{"compound": "hexagonal ordered CsZnCl₁.₅Br₁.₅", "space_group": "P6̄m2, no. 187", "method": "PBEsol", "remark": "doubtful: it includes the strain energy of another functional's geometry", "ΔHf [eV/atom]": -1.47}
{"compound": "ilmenite CdSnO₃", "method": "PBEsol", "ΔHf [eV/atom]": -1.52}
{"compound": "monoclinic SnPt₂S₂Se₄", "space_group": "C2, no. 5", "system": "two-dimensional (2D) nanosheet, 1 layer thick", "method": "PET-MAD-S 1.6+D3(BJ) (machine-learned potential)", "ΔHf [eV/atom]": -0.39}
{"compound": "rhombohedral Al₂CS", "space_group": "R3m, no. 160", "method": "LDA", "ΔHf [eV/atom]": -0.01}
{"compound": "CdZnTe2", "space_group": "I-42d", "method": "PET-OMat-S (machine-learned potential)", "ΔHf [eV/atom]": -0.47}
{"compound": "monoclinic TiGeN₂O", "space_group": "Cc, no. 9", "method": "PBE", "ΔHf [eV/atom]": -1.14}
{"compound": "Al4As3Sb", "space_group": "Amm2", "method": "PBE", "ΔHf [eV/atom]": -0.38}
{"compound": "hexagonal zinc manganese oxide Zn₂Mn₃O₈", "space_group": "P6₃mc, no. 186", "method": "PBEsol", "ΔHf [eV/atom]": -1.68}
{"compound": "T2-phase NaNbO₃", "measured": "NaNbO3 (rhombic, Pbcm): formation enthalpy -1325 kJ/mol (298 K)", "method": "PBE", "remark": "doubtful: it includes the strain energy of another functional's geometry", "ΔHf [eV/atom]": -2.51}
{"compound": "cubic ordered PbTe₀.₇₅S₀.₂₅", "space_group": "Pm3̄m, no. 221", "method": "PET-OMAD-S (machine-learned potential)", "ΔHf [eV/atom]": -0.36}
{"compound": "monoclinic Hf₂Nb₄B₄C", "space_group": "C2, no. 5", "method": "PET-OMat-S (machine-learned potential)", "ΔHf [eV/atom]": -0.58}
{"compound": "KNaI2", "space_group": "R-3m", "method": "PET-MAD-S 1.6 (machine-learned potential)", "ΔHf [eV/atom]": -1.72}